We ran harmonic transition-state theory on r2SCAN+rVV10//rev-vdW-DF2 on the surface reaction MoOCl_ads → MoO_ads + Cl_ads on single-crystal Mo(110) (remark: the same calculation in rev-vdW-DF2 missed its lab check on barriers) and found that its lg(k_fwd/s⁻¹) at 200 °C is 8.5, its lg(k_fwd/s⁻¹) at 300 °C is 9.2, its lg(k_fwd/s⁻¹) at 400 °C is 9.7 and its base-10 logarithm of the per-site reverse rate constant in s⁻¹ at 300 °C and unit coverages is 10.3.